When Bi4CoFe3O8(AsO4)4 (space group P-1) is calculated with r²SCAN+U, the cell volume per atom is 12.9 Å3/atom.
When K$_2$Ni$_2$HfSe$_4$ (space group P-1, triclinic) is calculated with r2SCAN, the cell volume per atom is 22.8 Å3/atom.
We ran r²SCAN+rVV10 on C$_{17}$H$_{13}$NO$_4$Ti (space group P2$_1$, monoclinic) and found that its cell volume per atom is 9.4 Å3/atom.
We ran r2SCAN on Cd$_2$OSe (space group Pnma, orthorhombic) and found that its cell volume per atom is 20.3 Å3/atom.
When Cs$_3$MnF$_6$ (space group I4/mmm, tetragonal) is calculated with r²SCAN+U, the cell volume per atom is 21.2 Å3/atom.
When Ru$_2$NbSi (space group P4/mmm, tetragonal) is calculated with r2SCAN, the cell volume per atom is 14.0 Å3/atom.
We ran r2SCAN on La$_2$MnPt$_4$Ga$_3$ (space group P-4m2, tetragonal) and found that its cell volume per atom is 19.5 Å3/atom.
We ran r2SCAN on Sr2Pt2Al (space group Immm) and found that its cell volume per atom is 23.9 Å3/atom.